First-principles data

r²SCAN predicts that interstitial O near the interface of SiO2 on the polar faces of 4H-SiC (model 3) (0.3 Å into the 4H-SiC from interface 1, the Si face, (0001), of 4H-SiC against SiO2, bonded to 2 Si at charge 0, bonded to 2 Si at charge -2) (remark: one site in one model; shallow levels aren't counted; the defect moves or rebonds away from this site; its depth differs with its charge) has a stable charge with the Fermi level at the VBM of 4H-SiC of 0.00 e and a stable charge with the Fermi level at the CBM of 4H-SiC of -2 e.